Computed values

Formula & Space group & System & Functional & Remark & Result & experiment \\
\hline
orthorhombic CdHg2S3 & Imm2, #44 & - & DFT (r2SCAN) & - & ΔEf -0.42 eV per atom & - \\
SrMgAg5 & I-4m2 & (100) surface, 10.8 Å film & HISS & - & DOS near EF (about ±0.2 eV) 0.349 states/eV per atom & - \\
cubic Fe15Ni & Pm-3m, #221 & neutral iron-site vacancy (VFe) (site 4 of 4), 32-atom cell & DFT (r2SCAN) & - & DOS near EF (about ±0.4 eV) 0.633 states/eV per atom; spin polarization ratio near the Fermi energy -57.27 %; maximum local spin moment 2.950 μ_B & - \\
monoclinic MgO8Ta2Ti & C2, #5 & - & DD-RSH-CAM & - & theoretical largest eigenvalue gap in the neighborhood of the Fermi level 5.713 eV; theoretical HOMO-LUMO gap 5.713 eV & - \\
monoclinic CsFeI4 & P21/c, #14 & tellurium atom occupying an iodine lattice site (TeI) (site 4 of 4), 1 in 16 & DFT (r2SCAN) & not the ground state & a 7.500 Å; lattice parameter b 18.70 Å; c 8.344 Å; average distance from the dopant site to its nearest neighbor 2.505 Å; change in average atomic volume 0.270 % & - \\
Ti2TaMo6 & C2/m & (001) surface, 8.2 Å film & hybrid DFT (HSE06) & - & DOS near EF (about ±0.2 eV) 0.704 states/eV per atom & - \\
trigonal Ba3PoSe2 & P-3m1, #164 & (10-10) surface plane, 16.4 Å film & DFT (PBEsol) & - & ionization potential (IP) 3.90 eV & - \\
tetragonal Nb2RuTa2 & I4/mmm, #139 & - & vdW-DF3-opt1 & - & DOS near EF (about ±0.2 eV) 0.630 states/eV per atom & - \\
orthorhombic BaIrP & Cmce, #64 & (110) surface plane, 9.1 Å film & hybrid DFT (HSE06) & doubtful: it includes the strain energy of another functional's geometry & surface energy γ 0.88 J m-2 & - \\
orthorhombic BaFe2P4Rh2Sr & C222, #21 & - & MS1 & - & theoretical Eg 0.00 eV & - \\
trigonal O9Pb3TiZr2 & P3m1, #156 & neutral lead-site vacancy (VPb) (site 1 of 3), 30-atom cell, from the pure elements & hybrid DFT (HSE06) & doubtful: it includes the strain energy of another functional's geometry & defect formation energy 5.91 eV & - \\
triclinic Co2NiPt3 & P1, #1 & - & DFT (PBEsol) & - & a 2.671 Å; lattice parameter b 4.597 Å; c 6.897 Å; density 16.15 g/cm3; mean nearest-neighbor separation 2.515 Å; average nearest-neighbor distance around Pt (CN = 12) 2.670 Å & - \\
tetragonal AlH4Na & I41/a, #88 & - & hybrid DFT (HSE06) & - & a 4.977 Å; c 11.05 Å; density 1.310 g/cm3; mean nearest-neighbor separation 1.759 Å; shortest interatomic distance 1.632 Å & a = 5.024, c = 11.353 Å (scheelite type), density = 1.28 g/cm³ (tetragonal) \\
Ta3WS7Se & Cm & Br substituting for S (site 2 of 7), 1 in 21 & DFT (r2SCAN) & doubtful: it includes the strain energy of another functional's geometry & substitutional energy -0.15 eV & - \\
tetragonal Ga2MnPd9 & P4/mmm, #123 & - & r2SCAN+rVV10 & not the ground state & DOS near EF (about ±0.4 eV) 0.736 states/eV per atom; spin polarization ratio near the Fermi energy -1.03 %; maximum local spin moment 4.187 μ_B & - \\
monoclinic InNbO4 & C2/m, #12 & - & DFT (r2SCAN) & - & a 13.25 Å; lattice parameter b 3.890 Å; c 6.967 Å & - \\
tetragonal Ga5Ni4Ru & P4/mmm, #123 & (110) surface plane, 8.3 Å film & DFT (r2SCAN) & - & mean nearest-neighbor separation 2.454 Å; distance between the top and bottom atomic planes of the slab 6.562 Å; shortest interatomic distance 2.375 Å & - \\
monoclinic C4Hf2NbW & C2/m, #12 & - & DFT (PBEsol) & - & DOS near EF (about ±0.2 eV) 0.321 states/eV per atom; Voigt–Reuss–Hill shear modulus 214.3 GPa; Young's modulus (Voigt–Reuss–Hill average) 520.4 GPa; VRH Poisson's ratio 0.214; polycrystalline longitudinal sound velocity 6.859 km/s; isotropic aggregate VS 4.138 km/s & - \\
triclinic B2Ga2InN5 & P1, #1 & - & DFT (PBEsol) & doubtful: it relaxed to a cell whose proportions differ from the given one's by over 8% & average electron effective mass 0.31 m_0 & - \\
Pd2Zn5 & P4/mbm & - & MACE-MPA-0 (machine-learned potential) & - & bulk modulus K 101 GPa & - \\
tetragonal Ge9Si & I-4, #82 & - & HISS & doubtful: the step to a band edge, which was taken from another method's bands, may not hold here & theoretical largest eigenvalue gap in the neighborhood of the Fermi level 1.357 eV; theoretical HOMO-LUMO gap 1.357 eV & - \\
monoclinic Ge6Si9Sn & Pm, #6 & neutral lithium in an interstitial position (Li_i), 32-atom cell, from the pure elements & SOGGA & doubtful: it includes the strain energy of another functional's geometry & defect formation energy -0.14 eV & - \\
orthorhombic Al2CoFe & Pmma, #51 & tin atom occupying an aluminum lattice site (SnAl) (next to 2 Co and 6 Fe), 1 in 16 & vdW-DF2 & doubtful: the result may owe much to the strain of another method's geometry & net magnetic moment of the simulation cell (spin only) 2.451 μ_B; maximum local spin moment 1.123 μ_B & - \\
monoclinic BaSSe & P21/m, #11 & - & HSEsol & - & theoretical Eg 1.75 eV & - \\
trigonal Si2Ta & P3212, #153 & magnesium atom occupying a silicon lattice site (MgSi), 1 in 18 & hybrid DFT (HSE06) & - & DOS near EF (about ±0.4 eV) 0.227 states/eV per atom & - \\
Sc2GeSb2Te7 & P-3m1 & As substituting for Te (next to 3 Sc), 1 in 21 & hybrid DFT (HSE06) & doubtful: it includes the strain energy of another functional's geometry & substitutional energy 1.51 eV & - \\
trigonal AgCuF6 & P312, #149 & - & DFT (r2SCAN) & doubtful & theoretical HOMO-LUMO gap 0.751 eV & - \\
monoclinic AgO2Rb & C2/c, #15 & (100) surface plane, 13.1 Å film & r2SCAN+D3(BJ) & - & electron affinity χ 4.08 eV & - \\
Au4As4Se3S & P1 & - & rev-vdW-DF2 & - & ΔEf -0.06 eV per atom & - \\
triclinic Mg7P2Sc7Se12 & P1, #1 & middle pair & DFT (PBEsol) & doubtful: the reference from which the result counts may be unsound & pair binding energy (negative = bound) 0.000 eV & - \\
MgYZn4 & P6/mmm & - & DFT (r2SCAN) & - & a 4.290 Å; c 6.853 Å & - \\
trigonal Co9IrRu4 & P3m1, #156 & - & optPBE-vdW & doubtful: it includes the strain energy of another functional's geometry & ΔEf 0.12 eV per atom & - \\